DFT results

Task: estimate the HSE06 result for a vacancy–aluminum defect pair (VO–AlSi) in alpha-quartz SiO2 (space group P3_221, No. 154) (charge 0, spin 1/2, about C1 symmetry, nucleus: O with 1 Si at 1.60 Å and 1 Al at 1.68 Å, 3.35 Å from the atom with the most spin) (remark: this charge is never the stable one).
Answer: principal ¹⁷O hyperfine value (smallest in size) -17.7 MHz, principal ¹⁷O hyperfine value (middle in size) -17.8 MHz, principal ¹⁷O hyperfine value (largest in size) -32.6 MHz and core-polarization part of the isotropic ¹⁷O hyperfine coupling 3.53 MHz

Q: What does r2SCAN give for an O atom (bonded to 1 Ga and 3 Zn; 3.93 Å from the defect) at interstitial H (charge +1; as a hydroxyl; nearest metals Zn at 2.4 Å, In at 2.6 Å, In at 2.7 Å, Zn at 2.9 Å and Zn at 3.0 Å) in InGaZnO4 (amorphous, quench rate = 3 K/ps) (remark: not checked against measurements; a learned potential made the glass; without the cell's charged background, about 0.2 eV higher per unit of positive charge; with the core hole its sign may differ)?
A: The initial-state O 1s binding-energy shift (relative to its element's mean in the defect-free film) is -0.41 eV and the initial-state O 1s binding-energy shift (relative to the same atom without the defect) is -0.01 eV.